Task: estimate the ωB97M-V//ωB97X-D3(BJ) result for the gas-phase dissociative ionization e⁻ + Mo(CO)4(PMe3) → Mo(CO)3(PMe3) + CO⁺ + 2 e⁻ (remark: not checked against measurements).
Answer: thermochemical threshold at 0 K 15.77 eV

Q: What does DFT-r2SCAN give for the 96 O atoms in low-density amorphous structure of InGaZnO4 at 5.53 grams per cubic centimetre (pristine, quenched model 1) (remark: not checked against measurements; a learned potential made the glass)?
A: The O 1s XPS binding energy shift from the all-O average (initial-state approximation, mean of the 8 sites bonded to 2 Ga and 1 Zn) is 0.22 eV, the O 1s XPS binding energy shift from the all-O average (initial-state approximation, mean of the 3 sites coordinated to 3 Ga) is 0.34 eV, the O 1s XPS binding energy shift from the all-O average (initial-state approximation, mean of the 6 sites bonded to 2 In and 1 Ga) is 0.11 eV, the avg. O 1s ΔBE vs. overall mean (initial state, 6 sites bonded to 2 In + 1 Ga + 1 Zn) is 0.03 eV, the O 1s XPS binding energy shift from the all-O average (initial-state approximation, mean of the 3 sites bonded to 2 In and 1 Zn) is -0.49 eV and the O 1s XPS binding energy shift from the all-O average (initial-state approximation, mean of the 9 sites bonded to 2 In and 2 Zn) is -0.15 eV.

Task: estimate the DFT-HSE06 result for orthorhombic lutetium iridium silicide LuIrSi in Pnma (crystal structure from r2SCAN, cell edges b, a, c in order of increasing length).
Answer: specific Sharvin conductance, (111) plane 0.170 ×10¹⁵ S/m²

Q: What does rev-vdW-DF2 give for an adlayer of CHC on Ir(111) (1.03 nm² cell)?
A: The φ (coverage 3.9 nm⁻²) is 4.41 eV and the layer-averaged Bader charge of the adsorbates at a surface density of 3.9 nm⁻² is -0.46 e.